With HSE06, we obtain for Ti-site Y (Y_Ti) in anatase titanium(IV) oxide (I41/amd) (charge 0, spin 1/2, about C2v symmetry, nucleus: Ti with 6 O at 1.82 to 2.14 Å, 2.14 Å from the atom with the most spin, mean of 2 alike) (remark: a lower, rearranged state exists) a smallest-magnitude principal value of the ⁴⁷Ti hyperfine tensor of 2.47 MHz, a ⁴⁷Ti principal hyperfine coupling constant (intermediate in magnitude) of 2.81 MHz, a principal titanium-47 hyperfine parameter of greatest magnitude of 3.00 MHz and a core-polarization contribution to the ⁴⁷Ti isotropic hyperfine coupling of -0.94 MHz.
With rev-vdW-DF2//r²SCAN+rVV10, we obtain for the ligand transfer F* + Ga(NMe2)3 → NMe2* + GaF(NMe2)2, which hands NMe2 to a top Si atom (originally bonded to 3 N and 1 F) on β-Si3N4(0001) with 6.0 F and 6.0 NH per nm² (1.50 nm² cell) (remark: not checked against measurements) a reactant adsorption energy before reaction (negative means binding) of -0.55 eV, an energy change of reaction, separated reactants to products after desorption of 0.23 eV, a reaction energy with products still adsorbed, relative to the separated reactants of -0.22 eV and an energy of the desorbed gaseous product relative to its adsorbed state of 0.45 eV.
With optB86b-vdW on r²SCAN geometries, we obtain for Mo diffusing by the vacancy mechanism in tetragonal niobium trialuminide (I4/mmm) (starting from Mo_Al + V_Al, lowest-energy pair with Mo moved to the Nb site) (remark: not checked against measurements; an upper bound; activation energies built on it missed their lab check) a barrier to migration parallel to the (001) plane of 1.55 eV, an E_m (3D), upper bound of 1.85 eV and a highest saddle-point energy for solute jumps, relative to the most stable solute–vacancy pair of 1.31 eV.
Calculations on Cl transfer to the surface (SiHCl3* → SiHCl2* + Cl*) on the Si-terminated NbSi2(10-12) slab with a preadsorbed I layer of 5.2 atoms nm⁻² (supercell area of 1.53 nm²) with RPBE//rev-vdW-DF2 (remark: the surface itself rearranges; the reactant is unbound in this method, so this means little) yield an activation barrier relative to the adsorbed reactant of 2.19 eV.
With rev-vdW-DF2, we obtain for the band of the C-C stretch of CH bonded to two C (mixed with the bend of CH bonded to two C; the 3rd highest in wavenumber of 4 such; one mode per cell) at the reacting site after the step RuCp2 → Ru(C5H5)* + C5H5* on bare (111)-oriented Al (1.1 nm² surface cell) (remark: not checked against measurements; the product may have lower forms) an out-of-plane IR intensity per cell of 0.2 km/mol.
With r²SCAN+rVV10, we obtain for an M-phase (P21/c) HfO2 (001) film with 6 layers of metal ions and vacuum on both sides (Nb,N co-doped 2×1 cell, 1 Nb on Hf and 1 N on O per 53 Å² cell, bare, dopants in the middle layers) (remark: not checked against measurements; the k-mesh can miss a band edge) an ionization potential (IP) at the face with the higher vacuum level of 7.40 eV, an ionization energy (IE) on the side with the lower vacuum energy of 7.26 eV, a χ (face with higher E_vac) of 4.10 eV, an electron affinity χ at the face with the lower vacuum level of 3.96 eV and a calculated E_gap (counting any surface states) of 3.30 eV.
With dielectric-dependent r²SCAN hybrid on r²SCAN geometries, we obtain for Be on Si's site at the 90° Shockley partial in Si (Fd-3m) (Burgers vector 1/6⟨112⟩, line along ⟨110⟩, glide plane (111), core structure: glide set, with the double-period reconstruction, one defect per 15.4 Å of line) (remark: the same calculation in r2SCAN missed its lab check) a binding energy to the dislocation (positive = attractive) for a mid-gap Fermi level, charge state -1 at the core and -2 in the bulk of 0.49 eV.
Calculations on wurtzite ZnO co-doped with Li (25% of cation sites) and Al (25% of cation sites) (zero pressure, single Zn24Li12Al12O48 SQS realization, uniform (no nucleation or domain walls) switching through the layered hexagonal structure) with r²SCAN+rVV10 (remark: not checked against measurements) yield a ferroelectric switching barrier of 60.3 meV per formula unit, an end-point energy difference of the switching path (final minus initial) at fixed dopant arrangement of 3.0 meV per formula unit and a spontaneous polarization P_s (half the switched charge along c) of 86.0 μC/cm2.